Computed values

Co2Si (space group No. 189), on the lattice of Pd2Si by SevenNet-0 (machine-learned potential) -> lowest q = 0 optical phonon frequency ν_opt (minus sign if imaginary) -43.47 cm⁻¹
Na2PbHgCl6 (space group R3), -1.5% uniaxial strain along [1-100] by DFT (PBEsol) -> lowest q = 0 optical phonon frequency ν_opt (minus sign if imaginary) 49.71 cm⁻¹, one-third of the trace of the high-frequency dielectric tensor 3.894, direction-averaged n(0) 1.973